{"formula": "AuKTe", "sg": "Pmma, #51", "xc": "DFT (r2SCAN)", "density [g/cm³]": 5.90, "energy above competing phases [meV/atom]": -48, "cohesive energy [eV/atom]": 2.95}
{"formula": "PtTe", "sg": "R-3m, #166", "xc": "r2SCAN+rVV10", "density [g/cm³]": 11.62, "energy above competing phases [meV/atom]": -6, "cohesive energy [eV/atom]": 4.64, "states at Fermi level [per eV per atom]": 0.46}